Calculated properties

formula	system	functional	remark	Rice-Wang change in the work of separation per solute atom (negative if embrittling) (solute on the CuAl2 fracture surface) [eV]	change in the work of separation per area (solute on the CuAl2 fracture surface) [J/m²]
Ge substituting for Cu at the Al-terminated θ-CuAl₂(001)/bilayer graphene coincidence interface	solute density one per 1.08 nm², 3:20 coincidence cell, 15° rotation, graphene strained by 3.5% and -0.4%	r²SCAN+rVV10	the same calculation in r2SCAN missed its lab check; an idealized interface, with no sites tried inside the graphene	0.03	0.00